GGA-PBE gives CoAuIn₄ (#166) a lattice constant a of 4.535 Å, a lattice constant c of 22.51 Å, a density of 8.884 g/cm³, a mean distance to the nearest neighbour of 2.691 Å, a shortest distance from In to its first shell of neighbours of 2.615 Å and a longest distance from In to its first shell of neighbours of 3.216 Å.
HSE06@PBE gives Cd2ZnS2Se (P3m1) (+4.5% shear strain between [0001] and [1-100]) a calculated smallest direct gap of 1.421 eV.
GW (G0W0 from LDA) gives LiCuCl₂ (#156) a calculated smallest direct gap of 3.100 eV.
r²SCAN predicts that TaTiO₄ (#65) has a density of states within about 0.2 eV of the Fermi level of 0.417 states/eV per atom, a spin polarisation near the Fermi level of 73.10 % and a largest spin moment on one atom of 0.578 μB.
LAK predicts that Ni3Fe (C2/m) has a density of states within about 0.2 eV of the Fermi level of 0.824 states/eV per atom, a mean Fermi velocity of 3.443 10⁵ m/s, a spin polarisation near the Fermi level of -69.36 % and a largest spin moment on one atom of 3.038 μB. In experiments on Ni3Fe (phase not stated), the ordered moment is 2.91 μB (for Fe).
PET-OMat-S (machine-learned potential) predicts that NiRu (#123) (on the lattice of NiCu) has a lowest optical phonon at the zone centre (negative if imaginary) of 224.8 cm⁻¹.
vdW-DF-C09 predicts that an atomically thin sheet of In₂SbBr (remark: doubtful) has a hole mass (harmonic mean over directions) of 0.672 m_e.
GGA-PBEsol gives platinum monobismuthide (PtBi) (#194) (on the lattice of PtSn) a density of states within about 0.2 eV of the Fermi level of 0.421 states/eV per atom and a mean Fermi velocity of 9.041 10⁵ m/s.